Calculated properties

crystal  space group  system  functional  magnetization M [Bohr magnetons per atom]  measured
trigonal Hf3VS8  P-3m1  -  rVV10  0.1  -
tetragonal MnCuCd2  P4/mmm  biaxial ε∥ = -2.4%, (001) plane  LDA  1.0  -
cubic VPtSi  F-43m  at 16 GPa  r²SCAN  0.3  -
orthorhombic KBaCoO3  Cmce  -  r²SCAN  0.0  -
orthorhombic FePtPdNi  Pmmm  -  r²SCAN  1.3  -
rhombohedral La2RuAlO6  R-3  -  LDA (VWN)  0.1  -
Fe2Co5Pd3  P3m1  -  WC  1.4  -
Co  Im-3m  -  r²SCAN  1.9  saturation moment per atom 1.41 μB (bcc)